1. α-cristobalite SiO2(101) with a single-silanol density of 4.9 nm⁻², band of the umbrella of CH3 bonded to Si (3 modes per cell) at the reacting site before the step O-SiMe3* + MoO2Cl2 → O-MoO2Cl* + SiMe3Cl (earlier: SiMe3(NMe2) binds at O-H and loses NMe2 as HNMe2), computational cell 1.6 nm² in area: r2SCAN+rVV10 (remark: such values missed their lab check in r2SCAN+rVV10) lowest harmonic normal-mode frequency within the band 1268 cm-1, harmonic wavenumber of the highest mode in the band 1279 cm-1